Simulation summary

In-doped antipolar orthorhombic Pbca Hf₀.₅Zr₀.₅O₂ with 12.5% In on the cation sites and 3.12% charge-compensating O vacancies on the O sites, 0 GPa, Hf₁₄Zr₁₄In₄O₆₂ quasirandom supercell, single configuration
functional: DFT (LDA)
remark: not checked against measurements
computed band gap (counting any defect levels): 3.61 eV

rock salt ZnO with Mg on 8.33% of the cation sites, stress-free, one quasi-random Zn44Mg4O48 cell
functional: DFT (r2SCAN)
remark: the same calculation in HSE06 missed its lab check
computed band gap (counting any defect levels): 1.80 eV

TiO₂ in the rutile structure, (100) film at -3% biaxial strain, space group Pnnm
functional: DD-PBE0 on r2SCAN+rVV10 geometries
remark: not checked against measurements
computed band gap: 3.26 eV

Ti-alloyed polar Pca2₁ ZrO₂ with Ti on 6.25% of cation sites, biaxially strained (+2%) (111) film, single Zr₃₀Ti₂O₆₄ SQS, coherent polarization reversal through the tetragonal structure
functional: HSE06 on r2SCAN+rVV10 geometries
computed band gap (at the transition state): 4.81 eV